Simulation summary

crystal & space group & case & functional & remark & result \\
\hline
CO$_2$ on hydroxylated bixbyite In$_2$O$_3$(111) with 3.4 bridging OH per nm² & - & molecularly adsorbed at 0.56 per nm² & rev-vdW-DF2//r2SCAN+rVV10 & not checked against measurements; a bond of the surface opens & adsorption energy (negative if bound) -0.61 eV \\
an extra Ni atom in amorphous MgSiO3 & - & charge +1, mean over cells & DFT (r2SCAN) & a learned potential made the glass & Bader charge of Ni (at the transition state of migration) 0.70 e; net spin moment (at the transition state of migration) 1 μB; distance from Ni to its nearest atom (at the transition state of migration) 1.88 Å; strain energy of the glass (at the transition state of migration) 0.65 eV \\
Al$_3$Zr & I4/mmm & freestanding (001) thin film (t = 3.66 nm), 25-atomic-layer D023 slab, both terminations Al, each cut 2.14 Å above the adjacent Al/Zr layer below it, 300 K, in-plane current along [010], partitioned by projection onto atomic spheres & DFT (r2SCAN) & - & share of the ballistic conductance (layer 7 from the top, Al) 1.8 %; share of the ballistic conductance (layer 8 from the top, Al) 1.0 %; share of the ballistic conductance (layer 9 from the top, Zr) 8.0 %; share of the ballistic conductance (layer 10 from the top, Al) 1.8 %; share of the ballistic conductance (layer 11 from the top, Zr) 8.0 %; share of the ballistic conductance (layer 12 from the top, Al) 1.0 % \\
GaAs (F-43m) at a substitutional Y doping level of 3.4×10²⁰ cm⁻³ (Ga-site dopant fraction x = 1.56%) & - & neutral dopants on a regular lattice, r2SCAN cell of the dopant-free crystal, SOC off & DFT (r2SCAN) & not checked against measurements & number of free carriers per dopant in the host's bands 0.00 \\
TaSi$_2$ & P6$_2$22 & C40, [01$\bar{1}$0](0001) shear, all other σ$_{ij}$ = 0 & RPBE & - & true shear stress (at 18.5% shear strain) 18.8 GPa; true shear stress (at 19.2% shear strain) 18.8 GPa; true shear stress (at 20.1% shear strain) 18.2 GPa; true shear stress (at 21% shear strain) 17.7 GPa \\
reaction cyclo[CH(SiI$_3$)CHCHCHCH]* → cyclo[CH(SiI$_2$)CHCHCHCH]* + I* on Si-terminated Mo$_5$Si$_3$(110) & - & - & harmonic transition-state theory on optB88-vdW//rev-vdW-DF2 & the same calculation in rev-vdW-DF2 missed its lab check on barriers; an earlier saddle may be higher & log10 of the forward rate constant in s⁻¹ (200 °C) 9.4; log10 of the forward rate constant in s⁻¹ (300 °C) 10.1; log10 of the forward rate constant in s⁻¹ (400 °C) 10.6; log10 of the backward rate constant in s⁻¹ (300 °C, per site at unit coverages) -6.0; log10 of the reaction probability per collision from the gas (300 °C) 0.0 \\
adsorbate-free Si$_{0.5}$Ge$_{0.5}$(001)-2×1 & - & band of the Si-Si stretch of SiH2 bonded to C and Si (mixed with the motion of the slab's own bonds; one mode per cell) at the reacting site after the step SiH3CH3(g) → SiH2CH3* + H* (at the two atoms of one dimer (bare Si and bare Si)), 2.5 nm² per periodic cell & DFT-PBEsol & the product may have lower forms & mean length of the stretching bonds 2.343 Å \\
Ta & P4$_2$/mnm & diffusion of interstitial Fe & DFT (r2SCAN) & not checked against measurements; activation energies built on it missed their lab check & migration barrier (in all three dimensions) 1.33 eV \\
zinc-blende ZnS(110), with one H2S for each top Zn, a third of them split into SH and H & - & band of the S-H stretch of weakly hydrogen-bonded SH2 bonded to Zn (the 2nd highest in wavenumber of 4 such; one mode per cell), 1.2 nm² cell & DFT-PBEsol & - & mean length of the stretching bonds 1.385 Å \\
H_i near the SiO$_2$/Si-strained Si$_{0.75}$Ge$_{0.25}$(001) interface & - & depth of 1.0 Å in amorphous SiO$_2$ from interface 2, 1 O neighbor(s) in charge state +1, 1 Si neighbor(s) in charge state -1 & HISS & one site in one model; the same calculation in HSE06 missed its lab check & transition level above valence band of Si0.75Ge0.25 (+1/-1) 0.86 eV \\
amorphous indium-gallium oxide (1:5 In:Ga) & - & Ga atom (bonded to 4 O at 1.86 to 1.88 Å), defect-free, melt-quenched sample 8 & DFT (r2SCAN) & such values missed their lab check; a learned potential made the glass & quadrupole coupling C_Q of ⁷¹Ga 17.1 MHz; field-gradient asymmetry η 0.86 \\
hexagonal BN & - & complex of a N vacancy and a Be-for-B substitution, at the measured lattice, charge +1, spin 1/2, about Cs symmetry, nucleus: N with 3 B at 1.38 to 1.48 Å, 1.38 Å from the atom with the most spin, mean of 2 alike, the higher in isotropic coupling's size of 2 such & hybrid DFT (HSE06) & this charge is never the stable one & principal ¹⁴N hyperfine value (smallest in size) 4.37 MHz; principal ¹⁴N hyperfine value (middle in size) 5.31 MHz; principal ¹⁴N hyperfine value (largest in size) 11.5 MHz; core-polarization part of the isotropic ¹⁴N hyperfine coupling -1.27 MHz \\
amorphous mixed oxide of indium, gallium and zinc in the atomic proportions 2:1:3 & - & O atom (bonded to 1 In, 1 Ga and 2 Zn; 3.08 Å from the defect) at an O vacancy (charge +2; the missing O was bonded to 2 In and 1 Zn; nearest metals Zn at 2.3 Å, In at 2.3 Å, In at 2.8 Å, In at 3.1 Å and In at 3.2 Å) & LAK on r2SCAN geometries & such values missed their lab check; a learned potential made the glass & quadrupole coupling C_Q of ¹⁷O 2.38 MHz \\
zinc-blende GaP & F-43m & O on P's site next to a vacancy of Ga, charge -1, spin 1/2, about C1 symmetry, nucleus: Ga with 4 P at 2.34 to 2.38 Å, 2.34 Å from the atom with the most spin & hybrid DFT (HSE06) & the isotropic part lacks core polarization & principal ⁶⁹Ga hyperfine value (smallest in size) -38.6 MHz; principal ⁶⁹Ga hyperfine value (middle in size) -41.7 MHz; principal ⁶⁹Ga hyperfine value (largest in size) -43.9 MHz \\
amorphous Ga-Zn oxide (Ga:Zn = 1:1) & - & Zn atom (bonded to 5 O at 1.94 to 2.16 Å), defect-free, quenched sample 8 & DFT (r2SCAN) & such values missed their lab check; a learned potential made the glass & quadrupole coupling C_Q of ⁶⁷Zn 19.5 MHz; field-gradient asymmetry η 0.55 \\
the reaction cyclo[C(CH2CH3)CH2CH2CH2CH]* → cyclo[C(CH2CH3)CH2CH2CHCH]* + H* on Al-terminated NiAl(100) & - & - & rev-vdW-DF2 & not checked against measurements & reaction energy (each species adsorbed separately) -0.37 eV \\